Computed values

compound; symmetry; system; method; remark; result
gas-phase reaction WOCl4(NH2Me) → WOCl4 + MeNH2; -; -; a collision-limit estimate on CCSD(T)//PBE0-D3(BJ); not checked against measurements; "upper bound on log10(k∞/s⁻¹) at 200 °C 6.1; upper bound on log10(k∞/s⁻¹) at 300 °C 8.1; upper bound on log10(k∞/s⁻¹) at 400 °C 9.6"
wurtzite AlN; -; stress-free; hybrid DFT (HSE06); -; "static dielectric tensor component ε_11 = ε_22 at constant strain (3 ∥ c) 7.72; static dielectric constant parallel to c at constant strain, ε_∥^S 9.15"
a-In-Zn-O (cation ratio In:Zn = 1:5); -; "O atom (bonded to 1 In and 3 Zn; 3.48 Å from the defect) at an O vacancy holding one H (charge -1; as H on metal; the missing O was bonded to 4 Zn; nearest metals Zn at 1.8 Å, Zn at 1.9 Å, Zn at 2.2 Å, Zn at 2.8 Å and Zn at 3.4 Å)"; HSE06 on r²SCAN geometries; "such values missed their lab check; a learned potential made the glass; it may ionize in a larger cell; metals trap two of the electrons, and in HSE06 such forms are almost never as stable as charge +1"; ¹⁷O quadrupole coupling constant (C_Q) 1.06 MHz
hydroxylated (-111) face of monoclinic-phase ZrO2 bearing 4.5 bridging OH groups per square nanometer; -; "surface Zr atom (bonded to 7 O, and to O of the adsorbate; 1.2 Å below the adsorbate-free surface's top heavy atom) beside the adsorbed product of the step OH* + MeSO3H → O3SMe* + H2O, θ = 0.75 nm⁻²"; HSE06 ΔSCF on r²SCAN+rVV10 geometries; "its lab check passed, but had no case like this; its calibration, in a metal, may not carry over; the product may have lower forms; less sure for a transition metal in a compound"; Zr 3d5/2 XPS peak position on a binding-energy scale zeroed at the adsorbate-free surface's vacuum level and calibrated with one measured line 186.61 eV
gaseous RhOCl(CO); -; -; ωB97M-V//ωB97X-D3(BJ); -; ground-state spin multiplicity 3
monoclinic (P21/c) HfO2 with La on 6.25% of the cation sites and compensating vacancies on 1.56% of the O sites; -; clamped to the polar phase's (001) plane at +3% biaxial strain, in its own lowest orientation, one quasi-random Hf30La2O63 cell; r²SCAN+rVV10; -; "average Bader charge of La 2.14 e; average Bader charge of Hf 2.72 e; average Bader charge of O -1.36 e"
Mo(110)/amorphous Al2O3/Mo(110) stack; -; "O atom (bonded to 4 Al at 1.82 to 2.08 Å; 3.1 Å into the amorphous Al2O3 from the electrode's outer plane) in a stack"; DFT (r2SCAN); "one small model of the interface; the stack has a lower, rebuilt form"; "Bader atomic charge Q_B(O) in the electronic ground state -1.74 e; electron gain Δn at the core-hole site (bands within ~1 eV of E_F) -0.01"
IrH(PF3)4/N2O thermal ALD process for Ir on Ir(111); -; doses: 10 Pa for 2 s then 100 Pa for 10 s, with 5 s purges; a mean-field microkinetic model on RPBE//rev-vdW-DF2 (worse than guessing on published processes); "this model missed its lab check; no growth of Ir; that may be false, as this functional puts deposition too far uphill"; "net Ir GPC at 100 °C 0.00 atoms/nm²; net Ir GPC at 200 °C 0.00 atoms/nm²; net Ir GPC at 300 °C -0.074 atoms/nm²"
amorphous SiO2 with 4.1 OH per nm²; -; "Hf atom (in Cl2Hf; bonded to 2 Cl, and to 2 O of the surface) of the adsorbed product of the step O-H* + O-HfCl3* → (O)2HfCl2* + HCl (earlier: HfCl4 binds at O-H and loses Cl as HCl), coverage 0.69 per nm²"; PBEsol ΔSCF on r²SCAN+rVV10 geometries; "its lab check passed, but had no case like this; one small patch, and a learned potential made the glass; the surface is metastable, as it has a lower form; its calibration, in a metal, may not carry over; the product may have lower forms; less sure for a transition metal in a compound"; Hf 4f7/2 XPS peak position on a binding-energy scale zeroed at the adsorbate-free surface's vacuum level and calibrated with one measured line 22.93 eV
atomic Cl adsorbed on fluorinated monoclinic HfO2(001), with 7.6 bridging F per nm²; -; coverage 0.95 per nm²; r²SCAN+rVV10; "one of several forms of this termination; the surface is metastable, as it has a lower form"; "E_def,surf 0.35 eV; adsorbate-slab interaction energy, excluding deformation energies -1.55 eV; E_c^nl contribution to E_ads -0.16 eV; adsorption ΔZPE 0.03 eV; highest-frequency harmonic mode of the adsorbate 264 cm⁻¹"
trimethylindium on a clean molybdenum (110) surface; -; not dissociated, surface concentration 0.89E14 cm-2; rev-vdW-DF2; "the same calculation in r2SCAN+rVV10 missed its lab check; partly dissociated, with a bond stretched by over 18%; at best metastable, as a reacted form is lower in r2SCAN+rVV10"; adsorption energy, defined as E(adsorbate/surface) − E(surface) − E(free adsorbate) -1.84 eV
a-Ga-Zn-O (cation ratio Ga:Zn = 1:1); -; "O atom (bonded to 1 Ga and 3 Zn; 4.00 Å from the defect) at an O vacancy (charge 0; the missing O was bonded to 2 Ga and 1 Zn; nearest metals Zn at 1.6 Å, Ga at 1.6 Å, Ga at 2.7 Å, Zn at 3.7 Å and Ga at 3.7 Å)"; HSE06 on r²SCAN geometries; "such values missed their lab check; a learned potential made the glass"; ¹⁷O quadrupole coupling constant (C_Q) -4.66 MHz
Ti2Rh; #139; (100) single crystal, transport along [010], fully diffuse surface scattering (p = 0); r²SCAN + a Boltzmann size-effect model; "not checked against measurements; its bulk resistivity comes from a calculation that missed its lab check"; "line resistivity at 295 K (5 nm CD, aspect ratio 1) 38.0 μΩ·cm; line resistivity at 295 K (10 nm CD, aspect ratio 1) 22.8 μΩ·cm; line resistivity at 295 K (20 nm CD, aspect ratio 1) 15.2 μΩ·cm"
Ge (germanium); #227; boron replacing germanium at the Shockley partial of 90° character, Burgers vector 1/6⟨112⟩, line along ⟨110⟩, glide plane (111), core structure: glide set, with the double-period reconstruction, one defect per 16.1 Å of line; dielectric-dependent r²SCAN hybrid on r²SCAN geometries; "the same calculation in r2SCAN missed its lab check in Si; an electronic state is unsure"; dislocation binding energy of the defect with charge -1, positive if attractive 0.37 eV
Si0.5Ge0.5(100)-(2×1), with one H on each dimer atom; -; etch step F2(g) → 2 F (together on the site's own Si), with the surface's Ge-Si and Si-H parted (the first reaction of F2 near the Si-Ge dimer bond of (*Ge)2(*GeH)SiH), at a site where one Ge atom starts bonded to H at 1.54, Si at 2.40, Si at 2.41, Si at 2.44 Å, 1.22 nm² cell; RPBE//r²SCAN+rVV10; "not checked against measurements; one random arrangement of the alloy; other bonds change too"; E(product) − E(separated reactants) -6.42 eV
β-Si3N4(0001) with 6.0 NH2 and 6.0 NH per nm²; -; reaction N-H* + SiH(NMe2)3 → N-Si(NMe2)3* + H2 (first ligand exchange), 1.50 nm² cell; r²SCAN+rVV10; -; r(Si-N), bond formed, in the product geometry 1.72 Å
isolated neutral Na–Nb diatomic system; -; lowest-energy state found, with respect to the isolated atoms; scalar-relativistic r²SCAN; not checked against measurements; "interatomic potential energy U(r) at r = 0.2 Å 8528.9 eV; interatomic potential energy U(r) at r = 0.25 Å 5297.7 eV; interatomic potential energy U(r) at r = 0.3 Å 3450.7 eV; interatomic potential energy U(r) at r = 0.35 Å 2357.6 eV; interatomic potential energy U(r) at r = 0.4 Å 1681.8 eV; interatomic potential energy U(r) at r = 0.45 Å 1239.0 eV"
Bi substitutional at the Se site of freestanding single-layer InSe; -; -; r²SCAN+rVV10; not checked against measurements; q = 0 formation energy w.r.t. solid Bi and solid Se 2.48 eV
stepped silicon (001)-(2×1) surface, rebonded SB edge structure, all other surface sites capped by H; -; reaction GeH3SiH3(g) → GeH2SiH3* + H* (dissociative adsorption) at two neighbouring rebonded atoms at a step's foot (bare Si and bare Si), lateral cell area of 4.73 nm²; HSE06-D3(BJ)//r²SCAN+rVV10; not checked against measurements; "energy of adsorption before reaction, with negative values for bound states -0.65 eV; energy of the product relative to the separated reactants -2.92 eV"
Sb replacing Si at the Σ11 (113)[1-10] STGB in fluorite-structure CoSi2; -; Si-site substitution, d = 1.4 Å from the GB plane, GB area per solute 0.94 nm²; DFT (r2SCAN); not checked against measurements; E_seg relative to a substitutional site in bulk CoSi2 (negative if bound) -0.61 eV
tetragonal (P42/nmc) ZrO2 with uncompensated vacancies on 1.56% of the O sites; -; clamped to the polar phase's (001) plane at +2% biaxial strain, in its own lowest orientation, Zr32O63 cell; HSE06 on r²SCAN+rVV10 geometries; "not checked against measurements; the tetragonal cell is distorted, and is tetragonal only on average"; calculated E_gap (counting any defect levels) 2.43 eV
ordered Hf0.5Zr0.5O2; #65; substitutional Ti on the Zr site, atoms exchanged with reservoirs of the pure elements; hybrid DFT (HSE06); "a hybrid suits this metal reservoir poorly; not checked against measurements"; "defect formation energy E^f for a mid-gap Fermi level 1.45 eV; most stable charge state with the Fermi level at midgap 0.00 e; formation energy (charge +2, Fermi level at VBM) 0.44 eV; formation energy (charge 0, Fermi level at VBM) 1.45 eV; formation energy (charge -1, Fermi level at VBM) 5.03 eV; formation energy (charge -2, Fermi level at VBM) 10.16 eV"
Ti on W's site beside O on Se's site in free-standing monolayer 2H-WSe2; -; -; hybrid DFT (HSE06); such values missed their lab check; "acceptor ionization energy (0/-1) 0.72 eV; trap depth E_c − E_t (0/-1) 1.36 eV; CTL (0/-1) w.r.t. vacuum -4.76 eV; trap level E_t − E_v (-1/-2) 1.74 eV; trap depth E_c − E_t (-1/-2) 0.34 eV; CTL (-1/-2) w.r.t. vacuum -3.74 eV"
electron-impact cracking of SiHF2I gas to SiF2I⁺ + H + 2e⁻; -; -; r²SCAN-D4//ωB97X-D3(BJ); not checked against measurements; 0 K thermochemical limit for the reaction 12.00 eV